1. CsKH₆SnO₆ (No. 146): r2SCAN meta-GGA lattice constant a 6.935 Å, density 3.731 g/cm³, mean distance to the nearest neighbour 1.297 Å